Computed values

[r2SCAN ΔSCF on r2SCAN+rVV10 geometries] bare Rh(111) surface, surface Rh atom (bonded to 9 Rh, and to C of the adsorbate; 0.1 Å above the adsorbate-free surface's top heavy atom; one of 3 alike) beside intact adsorbed CF, coverage 1.01 per nm² (remark: its lab check passed, but had no case like this): core-level Rh 3d5/2 binding energy (from the Fermi level, calibrated to one measured line) = 307.08 eV, core-level Rh 3d5/2 binding-energy shift (relative to the substrate's own line) = -0.14 eV, initial-state part of the Rh 3d5/2 shift (relative to the substrate's own line) = -0.33 eV, final-state (screening) part of the Rh 3d5/2 shift (relative to the substrate's own line) = 0.19 eV